First-principles data

Q: What does r²SCAN+U give for Fe4O5F3 (P-1, No. 2)?
A: The magnetic moment is 0.3 μ_B/atom.

Q: What does r²SCAN+rVV10 give for C7H6N6O6 (P-1, No. 2)?
A: The shear modulus is 7.9 GPa, the modulus of elasticity is 21.0 GPa, the Poisson's coefficient ν is 0.33, the volumetric mass density is 1.88 g cm⁻³, the B is 18.2 GPa and the universal elastic anisotropy (A_U) is 3.5.